{"compound": "CsCuUS3", "space_group": "Cmcm", "method": "r²SCAN+rVV10", "field gradient Vzz (Cs) [×10²¹ V/m²]": 7.18, "field gradient's asymmetry (Cs)": 0.73, "quadrupole coupling size (Cs) [MHz]": 0.596, "highest NQR line (Cs) [MHz]": 0.120, "field gradient Vzz (Cu) [×10²¹ V/m²]": 0.78, "field gradient's asymmetry (Cu)": 0.19}
{"compound": "Mg3PdAu", "space_group": "Cmcm", "method": "r2SCAN meta-GGA", "nearest neighbours (Mg–Pd) [Å]": 2.72, "nearest neighbours (Mg–Au) [Å]": 2.75}
{"compound": "TbNi2Si2", "space_group": "I4/mmm", "method": "r2SCAN meta-GGA", "permittivity at 633 nm (ε1)": -1.4, "permittivity at 633 nm (ε2)": 9.8}
{"compound": "Cs2AgNpI6", "space_group": "P-3m1", "method": "r²SCAN+rVV10", "energy above hull [meV/atom]": 0.0, "cohesive energy [eV/atom]": 3.20, "density [g/cm³]": 5.31, "formation energy with spin-orbit coupling [eV/atom]": -1.331}
{"compound": "GeSb2Se4", "space_group": "R3m", "method": "HSE06 + SOC", "electron mass in the lightest direction [m_e]": 0.12, "electron mass in the heaviest direction [m_e]": 0.33, "electron density of states mass [m_e]": 0.29, "effective density of conduction states at 300 K [per cm³]": 3.9e+18, "hole mass [m_e]": 0.16, "hole mass in the lightest direction [m_e]": 0.14}
{"compound": "Sr5Ag2Zn", "space_group": "I4/mcm", "method": "r2SCAN meta-GGA", "nearest neighbours (Ag–Ag) [Å]": 2.87, "nearest neighbours (Sr–Ag) [Å]": 3.39, "nearest neighbours (Sr–Zn) [Å]": 3.58}
{"compound": "CsGaGeSe3", "space_group": "Cmcm", "method": "r2SCAN meta-GGA", "r2SCAN gap without the coupling [eV]": 0.61}
{"compound": "orthorhombic zinc germanium nitride", "method": "r2SCAN meta-GGA", "quadrupole coupling size (Ge) [MHz]": 4.25, "highest NQR line (Ge) [MHz]": 0.665}